Calculated properties

According to r²SCAN+rVV10 with HSE06 band edges, a Cl dopant on a S site in Tl3SbS3 (R3m) has a zero phonon line (hole capture at charge 0) of 1.55 eV, a relaxation energy (hole capture at charge 0) of 0.45 eV, a mean phonon energy (hole capture at charge 0) of 19 meV, a lower bound on the Huang Rhys factor (hole capture at charge 0) of 23.5, a classical barrier to nonradiative capture (hole capture at charge 0) of 0.66 eV and an emission peak if radiative (hole capture at charge 0) of 1.10 eV.

At the DD-RSH-CAM level, a K dopant on a Si site in alpha-Si3N4 (6c site (0.08, 0.51, 0)) shows a zero phonon line (hole capture at charge -2) of 4.09 eV, a relaxation energy (hole capture at charge -2) of 3.10 eV, a mean phonon energy (hole capture at charge -2) of 34 meV, a lower bound on the Huang Rhys factor (hole capture at charge -2) of 91.8 and a classical barrier to nonradiative capture (hole capture at charge -2) of 0.08 eV.